| Crystal | Symmetry | Case | Theory | Remark | Result |
|---|---|---|---|---|---|
| Ca2Al2O5 | Fmmm | Ca on Al's site, site 8g at 0.32 0 0, in the growth that favours it most | r²SCAN with HSE06 band edges | further charges may be stable | formation energy with Fermi level in mid gap 0.58 eV |
| Zr2NiP2 | P63/mmc | - | r²SCAN + spin-orbit coupling | The undoped crystal's own electrons and holes change the coefficient by 10 μV/K or more up to 10²¹ per cm³ at 300 K, up to 10²¹ at 600 K and up to 10²¹ at 900 K, and the second set's often at heavier doping and lower temperature too. Those values, of which some even have their sign reversed, hang on the overlap, and on giving electrons and holes the same relaxation time. r2SCAN can close a real gap. HSE06 gives these bands no gap | undoped Seebeck coefficient with scattering by density of states (300 K) -16 μV/K |
| mixed-valence perovskite CsAuCl3 | - | - | r²SCAN+rVV10 shifted to the HSE06 gap | - | direct absorption at 589 nm 43 per μm; efficiency of an ideal solar cell 0.5 μm thick by direct absorption 29.8 % |
| PdCrIrO6 | P-31c | - | DFT (r2SCAN) | - | quadrupole coupling size (Ir) 189 MHz; highest NQR line (Ir) 94.7 MHz |
| monolayer PbI2 stacked on monolayer TiNBr | - | - | r²SCAN+rVV10 | - | interface dipole -0.002 eV |
| Hg(NH2)Cl | Pmma | at 300 K | r²SCAN+rVV10 | - | lattice thermal conductivity within one 100 nm grain (a) 3.2 W/(m K); lattice thermal conductivity within one 100 nm grain (b) 0.89 W/(m K); lattice thermal conductivity within one 100 nm grain (c) 1.0 W/(m K) |
| FeCoNi2 | I4/mmm | - | r²SCAN + spin-orbit coupling | - | orbital moments (spins along c, Fe) 0.050 μB; orbital moments (spins along a, Fe) 0.051 μB |
| ScHfAu | C2/m | - | DFT (r2SCAN) | - | field gradient Vzz (Hf) 15.3 ×10²¹ V/m² |
| Cr2RhIr | Pmm2 | - | DFT (r2SCAN) | - | field gradient Vzz (Ir) -12.3 ×10²¹ V/m²; field gradient's asymmetry (Ir) 0.09; quadrupole coupling size (Ir) 242 MHz; highest NQR line (Ir) 121 MHz |
| 1T-HfS2 | P-3m1 | vanadium-for-Hf substitution, in the growth that favours it most | r²SCAN+rVV10 with HSE06 band edges | - | formation energy with Fermi level at valence band top (charge +1) 0.45 eV; formation energy with Fermi level at valence band top (charge 0) 0.75 eV |
| glassy indium-gallium-zinc-oxygen (14.3 at.% In, 14.3 at.% Ga, 14.3 at.% Zn and 57.1 at.% O) | - | chromium at the indium position | hybrid DFT (HSE06) | this method missed its lab check; a learned potential made the glass; only 3 of 6 sites gave a value; often inside a band | standard deviation over sites of the vertical level above valence band (charge +2 to +3) 0.27 eV |
| glassy Hf16.67O66.67Si16.67 | - | Cr-for-Si substitution (Cr_Si) | hybrid DFT (HSE06) | this method missed its lab check; a learned potential made the glass | standard deviation over sites of the vertical level above valence band (charge +2 to +1) 0.49 eV |
| Ga₂MgO₄ | P4₁22, #91 | Sm at the Mg position, growth conditions giving the lowest defect formation energy | r²SCAN with HSE06 band edges | further charges may be stable | formation energy with Fermi level at valence band top (charge +1) -0.80 eV |
| CaLa2Pt | Cmcm | - | DFT (r2SCAN) | - | field gradient Vzz (Pt) 19.1 ×10²¹ V/m²; field gradient's asymmetry (Pt) 0.88 |
| Ba6RhN | C2/m | - | r²SCAN+rVV10 | - | net moment 0.00 μB/atom |
| GaSb/In0.0625Al0.9375P0.125Sb0.875 on GaSb(001) | - | - | HSE06 + spin-orbit coupling | the electron barrier from the first layer into the second and hole barrier from the first layer into the second missed their lab checks | electron barrier from the first layer into the second 0.379 eV |
| Mn2Ni5Zn2 | C2/m | - | r²SCAN + spin-orbit coupling | - | magnetic anisotropy constant 0.16 MJ/m³; magnetic anisotropy energy 0.015 meV per magnetic atom |
| LaAu4Sn12 | Im-3 | - | DFT (r2SCAN) | - | field gradient Vzz (Au) 8.48 ×10²¹ V/m²; field gradient's asymmetry (Au) 0.00; quadrupole coupling size (Au) 112 MHz; highest NQR line (Au) 56.1 MHz |
| HfTi2AgN | P4/mmm | - | DFT (r2SCAN) | - | Neel temperature 95 K; mean field temperature 122 K; Curie Weiss temperature 43 K; fastest magnon speed 32 km/s |
| γ-GaSe | R3m | vacant Se site (Va_Se), site 3a at 0 0 0.48 | hybrid DFT (HSE06) | further charges may be stable | transition level above valence band (0/-1) 1.20 eV; transition level below conduction band (0/-1) 0.63 eV; transition level above valence band (-1/-2) 1.43 eV; transition level below conduction band (-1/-2) 0.40 eV |
| In2AsP(001) with an Au overlayer | - | - | DFT (r2SCAN) | - | interface energy 0.38 J/m² |
| Li2NiAlO4 | P2/m | - | r²SCAN+U | - | electron mass (along b) 3.3 m_e; electron mass (at 7° from [101]) 3.8 m_e; electron mass (at 8° from [10−1]) 18 m_e |
| Ti2AuZn | P4/mmm | - | DFT (r2SCAN) | - | quadrupole coupling size (Au) 330 MHz; highest NQR line (Au) 165 MHz |
| Pu2Os3Si | R-3m | - | DFT (r2SCAN) | - | field gradient Vzz (Os) -22.9 ×10²¹ V/m²; field gradient's asymmetry (Os) 0.70; quadrupole coupling size (Os) 477 MHz; highest NQR line (Os) 258 MHz |